First-principles data

Q: What does r²SCAN give for a neutral Lu interstitial in KLuW2O8 [C2/c] (48-atom cell, from the pure elements)?
A: The formation energy is 1.03 eV.

Q: What does HSE06 give for OsRuFe2P4 [Pm]?
A: The calculated E_gap is 0.00 eV.

Q: What does r²SCAN give for Al_Pt in TiPtTe4 [P-3m1] (1 out of 4) (remark: doubtful: it includes the strain energy of another functional's geometry)?
A: The substitution energy is 0.25 eV.

Task: estimate the LDA result for an atomically thin sheet of Ta2WMoO11 [R3m] (1L).
Answer: calculated E_gap 2.80 eV

Task: estimate the BLYP result for CaPdRuGe2 [I-4m2].
Answer: N(E) within ~0.4 eV of E_F 0.424 states/eV per atom

Q: What does r²SCAN give for C_Zn in ZnSe (1 out of 16)?
A: The cell parameter a is 5.641 angstrom, the average distance from the dopant site to its 4 nearest neighbors is 2.309 angstrom and the volume change per atom is -1.262 %.

Task: estimate the MACE-MPA-0 (machine-learned potential) result for a Ca3Ag2Zn(110) slab [P4/mmm] (5.1 Å thin film).
Answer: γ_surf 0.52 J/m²

Q: What does r2SCAN+D3(BJ) give for Cu_i^{0} in HgBr2 [P-3m1] (Br-rich limit, 27-atom supercell) (remark: doubtful)?
A: The formation energy is 1.03 eV.

Task: estimate the PBEsol result for a Sr2RhGa6(10-10) slab [P-3m1] (20.8 Å thin film).
Answer: γ_surf 0.65 J/m²

Task: estimate the SCAN+rVV10 result for the (11-20) surface of MgPbSSe [P-6m2] (6.0 Å film).
Answer: CBM depth below vacuum 4.37 eV

Q: What does PBEsol give for Rh2Pd13 [P-1]?
A: The N(E) within ~0.4 eV of E_F is 1.697 states/eV per atom.

Task: estimate the HSE06 result for a Fe2Pd8Al(100) slab [C2/m] (19.8 Å thin film).
Answer: workfunction 4.29 eV

Task: estimate the vdW-DF-C09 result for Cd2Si2SbPAs2 [C2].
Answer: E_form -0.03 eV atom⁻¹

Q: What does WC give for Ti_Nb (site 3 of 5) in TaNb12Sb3 [Pmmm] (8.33% Ti substitution)?
A: The N(E) within ~0.4 eV of E_F is 0.869 states/eV per atom.

Task: estimate the TM result for Pb_Sn^{0} (site 1 of 2) in PbSnSe2 [P-1] (cell size N_atoms = 24).
Answer: calculated gap between the highest occupied and lowest unoccupied levels 0.000 eV

Task: estimate the HSE06 result for Hf_Y in YPtP [P-6m2] (1 out of 12) (remark: doubtful: it includes the strain energy of another functional's geometry).
Answer: substitution energy 1.27 eV